Formula  Symmetry  Theory  Spin-orbit-induced spin splitting in the valence band [meV]  Spin-splitting parameter α of the valence band [eV Å]  Conduction-band spin splitting Δ_c [meV]  SOC-induced spin-splitting parameter α (conduction band) [eV Å]
K₂AcScTe₄  P2/m  r²SCAN+SOC  0.00  0.00  0.00  0.00